DFT results

According to r2SCAN meta-GGA, Mg<sub>4</sub>ZrPt<sub>5</sub> in #123 has a C<sub>11</sub> of 194 GPa, a C<sub>12</sub> of 93.6 GPa, a C<sub>13</sub> of 122 GPa, a C<sub>33</sub> of 159 GPa, a C<sub>44</sub> of 87.8 GPa and a C<sub>66</sub> of 67.2 GPa.